First-principles data

transition-state theory on r2SCAN+rVV10 run on non-crystalline SiCN hydrogenated to 39 at.% H (cell formula Si36N22C28H54), reaction Si-C + CH3OH → Si-OCH3 + H-C of one molecule with one Si-C bond, at one 1.9 Å bond picked as typical, with the attacked Si bonded to 1 N and 3 C, and the leaving C to 1 H and 3 Si at angles of 104°, 110° and 121° to the bond (remark: not checked against measurements; the glass is a bond-switching model; may be several orders of magnitude too high; no tunnelling or back reaction) finished: log10 of the rate constant in s⁻¹ (once the molecule is beside the bond, 25 °C) = -41.2, log10 of the rate per bond in s⁻¹ (in equilibrium with the gas at 1 bar, 25 °C) = -41.3
rev-vdW-DF2 on r2SCAN+rVV10 geometries run on a-SiO2 (normal density, bond-switching model), reaction Si-O + H2O → Si-OH + H-O of one molecule with one Si-O bond, at one 1.6 Å bond picked as typical, with the attacked Si bonded to 4 O, and the leaving O to 2 Si at an angle of 156° to the bond (remark: not checked against measurements; the glass is a bond-switching model) finished: energy of the molecule beside the bond before it reacts (relative to the free gas and the empty glass) = -0.42 eV
DFT (r2SCAN) run on amorphous In-Ga-Zn oxide (In:Ga:Zn = 2:1:2), In atom (bonded to 6 O; 2.77 Å from the defect) at interstitial H (charge +1; as a hydroxyl; nearest metals In at 2.6 Å, Zn at 2.7 Å, In at 2.7 Å, In at 2.7 Å and In at 2.8 Å) (remark: not checked against measurements; a learned potential made the glass; without the cell's charged background, about 0.2 eV higher per unit of positive charge; with the core hole its sign may differ) finished: initial-state In 1s binding-energy shift (relative to its element's mean in the defect-free film) = -0.14 eV, initial-state In 1s binding-energy shift (relative to the same atom without the defect) = 0.02 eV
r2SCAN ΔSCF on r2SCAN+rVV10 geometries run on bare Ge(100), with buckled dimers (p(2×2)), C atom (in C6H18HfN3; bonded to 3 H and N; one of 6 alike) of the adsorbed product of the step Hf(NMe2)4 → Hf(NMe2)3* + NMe2*, coverage 0.78 per nm² (remark: not checked against measurements; the product may have lower forms) finished: core-level C 1s binding-energy shift (relative to C bonded to 3 H and N in gaseous Hf(NMe2)4) = -0.36 eV, initial-state part of the C 1s shift (relative to C bonded to 3 H and N in gaseous Hf(NMe2)4) = 1.44 eV, final-state (screening) part of the C 1s shift (relative to C bonded to 3 H and N in gaseous Hf(NMe2)4) = -1.80 eV
DFT (r2SCAN) run on V/N co-substituted polar orthorhombic HfO2, V at 3.12% of the cation sublattice and N at 1.56% of the anion sublattice, stress-free, one quasi-random Hf31VO63N cell, single domain, axis 1 the long one and 3 along the polarization as counted from fluorite (remark: not checked against measurements) finished: elastic constant C11 = 344 GPa, elastic constant C22 = 402 GPa, elastic constant C33 = 401 GPa, elastic constant C23 = 127 GPa, elastic constant C13 = 96 GPa, elastic constant C12 = 127 GPa
PBE0-D3(BJ)//ωB97X-D3(BJ) run on loss of AsH3 from BCl2(AsH3) to give BCl2 in the gas phase (remark: not checked against measurements) finished: bond dissociation energy at 0 K = 0.56 eV
r2SCAN+rVV10 run on one Ru atom on free-standing pristine monolayer 1H-WSe2, at 4% biaxial tension (remark: not checked against measurements) finished: barrier to pass through the sheet from its deepest site = 1.07 eV
r2SCAN+rVV10 run on InMe3 adsorbed on fluorinated monoclinic ZrO2(-111), with 18.0 F per nm², coverage 0.75 per nm², reacted: split into InC2H6 (on F) and CH3 (on Zr), 1 In-C bond opened (remark: not checked against measurements; the surface is metastable, as it has a lower form; other products may be lower) finished: reactive adsorption energy from the gas (negative if exothermic) = -1.42 eV